Simulation summary

hybrid DFT (HSE06) predicts that the Ag_{Cu} defect in tetragonal ZrRhCuSi2 (I-4m2, no. 119) (on 1 of 5 sublattice sites) has a N(E) within ~0.4 eV of EF of 0.352 states/eV per atom.
DFT (r2SCAN) predicts that tetragonal WCo2Ni (P4/mmm, no. 123) has an a-axis lattice constant of 3.625 Å, a cell length c of 3.469 Å, a density ρ of 13.13 g cm⁻³, a mean nearest-neighbour (NN) spacing of 2.509 Å and a mean Ni–neighbor distance (12 nearest neighbors) of 2.527 Å.
r2SCAN+SOC gives rhombohedral W6Ag (R-3, no. 148) (remark: doubtful: it includes the strain energy of another functional's geometry) an E_f of 0.30 eV/atom.
HISS gives geikielite (magnesium titanate) a calculated max. energy gap near EF of 6.227 eV and a calculated HOMO-LUMO gap of 6.227 eV. Measurements on it find a band gap of 3.7 eV (298 K).
PBEsol+D3 gives tetragonal ordered MgSe0.5Te0.5 (I-42d, no. 122) an elastic tensor component C44 of 17.96 GPa, a VRH Poisson's ratio of 0.372, a polycrystalline longitudinal sound velocity of 4.042 km s⁻¹, a polycrystalline shear wave velocity of 1.826 km s⁻¹ and a Debye temperature from elastic constants of 198.7 K.
r2SCAN+D3(BJ) predicts that the neutral V_{Br} defect (site 2 of 3) in orthorhombic TiBr2I (Amm2, no. 38) (32-atom cell, chemical potentials of the pure elements) has a formation enthalpy of 3.14 eV.
PET-OMAD-S (machine-learned potential) gives the Bi_{In} defect in tetragonal Ba4In2O (I41/amd, no. 141) (on 1 of 8 sublattice sites) an energy of substitution of -1.09 eV.
r2SCAN+D3(BJ) gives a two-dimensional crystal of monoclinic VPtS2Se2 (C2/m, no. 12) (1-layer) a mean nearest-neighbour (NN) spacing of 2.399 Å, a thickness between the outermost atoms of 3.000 Å, an a-axis lattice constant of 3.441 Å and a b-axis length of 12.12 Å.